Simulation summary

scandium tungsten oxide (Sc2W3O12) in No. 60 | DFT (r2SCAN) | energy of formation: -2.79 eV per atom [expt.: formation enthalpy -4657 kJ/mol]
PbGeTeO6 in No. 149 | DFT (r2SCAN) | energy of formation: -1.44 eV per atom
sodium terbium oxide (NaTbO2) in No. 141 | DFT (r2SCAN) | energy of formation: -3.05 eV per atom
Fe-Pd compound FePd6 in No. 166 | DFT (r2SCAN) | energy of formation: -0.03 eV per atom
silver zinc indium telluride (AgZnInTe3) in No. 8 | r²SCAN+rVV10 | energy of formation: -0.38 eV per atom
nickel gallium silicide (Ni2Ga2Si) in No. 164 | DFT (r2SCAN) | energy of formation: -0.40 eV per atom
lutetium aluminum oxide (Lu3AlO6) in No. 11 | r²SCAN+rVV10 | energy of formation: -3.72 eV per atom
Ag2CuGeO4 in No. 12 | r²SCAN+U | energy of formation: -1.03 eV per atom
cesium thallium telluride (CsTlTe5) in No. 63 | r²SCAN+rVV10 | energy of formation: -0.41 eV per atom
HfVAs in Pnma | DFT (r2SCAN) | energy of formation: -0.89 eV per atom
HfNF in P21/c | DFT (r2SCAN) | energy of formation: -2.85 eV per atom
Sr-La-Sn compound SrLaSn6 in No. 166 | DFT (r2SCAN) | energy of formation: -0.46 eV per atom
mercury zirconium oxide (HgZr2O5) in No. 63 | hybrid DFT (HSE06) | energy of formation: -2.67 eV per atom
strontium lead oxide (SrPbO2) in No. 15 | r²SCAN+rVV10 | energy of formation: -2.14 eV per atom
scandium indium sulfide (Sc3InS6) in No. 15 | r²SCAN+rVV10 | energy of formation: -1.81 eV per atom
La2SbO in No. 129 | DFT (r2SCAN) | energy of formation: -2.34 eV per atom